Calculated properties

compound	case	functional	remark	valence band top measured from that of the wurtzite phase, using anion alignment [eV]	conduction-band offset relative to the wurtzite phase, aligned at the anions [eV]
(Li, Si) co-doped layered hexagonal GaN with 12.5% Li and 25% Si on the cation sites, layers held flat	stress-free, Ga₃₀Si₁₂Li₆N₄₈ SQS supercell, one configuration	HSE06 on r2SCAN+rVV10 geometries	not checked against measurements	-0.38	-0.24
sodium and gallium co-doped zinc blende ZnO, 16.7 at.% Na and 16.7 at.% Ga on the cation sublattice	stress-free, Zn₃₂Na₈Ga₈O₄₈ SQS supercell, one configuration	HSE06 on r2SCAN+rVV10 geometries	not checked against measurements	-0.43	0.01
layered hexagonal ZnO doped with 16.7 cat% Mn, held flat	stress-free, Zn₄₀Mn₈O₄₈ SQS supercell, one configuration	HSE06 on r2SCAN+rVV10 geometries	not checked against measurements	0.52	0.07
lithium and titanium co-doped zinc blende GaN, 12.5 at.% Li and 25 at.% Ti on the cation sublattice	stress-free, Ga₃₀Ti₁₂Li₆N₄₈ SQS supercell, one configuration	HSE06 on r2SCAN+rVV10 geometries	not checked against measurements	0.54	-0.21
layered hexagonal (held flat) AlN with B on 4.17% of the cation sites and Lu on 4.17% of the cation sites	stress-free, one quasi-random Al44B2Lu2N48 cell	HSE06 on r2SCAN+rVV10 geometries	not checked against measurements	1.38	0.01
Zn₀.₆₇Mg₀.₃₃O:La with compensating cation vacancies, layered hexagonal with the layers fixed flat, cation-site fractions 12.5% La and 6.25% vacant	stress-free, Zn₂₃Mg₁₆La₆O₄₈ SQS supercell, one configuration	HSE06 on r2SCAN+rVV10 geometries	not checked against measurements	0.07	0.01
(Si, C)-codoped zb-Al₀.₆₇Sc₀.₃₃N (Si on 8.33% of cation sites, C on 8.33% of anion sites)	stress-free, Al₂₈Sc₁₆Si₄C₄N₄₄ SQS supercell, one configuration	HSE06 on r2SCAN+rVV10 geometries	not checked against measurements	-0.05	-0.47
layered hexagonal (held flat) AlN with Zn on 4.17% of the cation sites and Sn on 4.17% of the cation sites	stress-free, one quasi-random Al44Zn2Sn2N48 cell	HSE06 on r2SCAN+rVV10 geometries	not checked against measurements	0.88	0.38
layered hexagonal GaN doped with 4.17 cat% Fe, held flat	stress-free, Ga₄₆Fe₂N₄₈ SQS supercell, one configuration	HSE06 on r2SCAN+rVV10 geometries	not checked against measurements	0.40	0.00
calcium and tin co-doped zinc blende GaN, 16.7 at.% Ca and 16.7 at.% Sn on the cation sublattice	stress-free, Ga₃₂Ca₈Sn₈N₄₈ SQS supercell, one configuration	HSE06 on r2SCAN+rVV10 geometries	not checked against measurements	-0.16	-0.03
Mg+Si co-substituted rocksalt Al₀.₇₅Sc₀.₂₅N (cation-site fractions: 4.17% Mg, 4.17% Si)	stress-free, Al₃₂Sc₁₂Si₂Mg₂N₄₈ SQS supercell, one configuration	HSE06 on r2SCAN+rVV10 geometries	not checked against measurements	0.96	-0.48
halite-type Zn₀.₆₇Mg₀.₃₃O with beryllium replacing 4.17% of the host cations	stress-free, Zn₃₀Mg₁₆Be₂O₄₈ SQS supercell, one configuration	HSE06 on r2SCAN+rVV10 geometries	not checked against measurements	0.44	0.58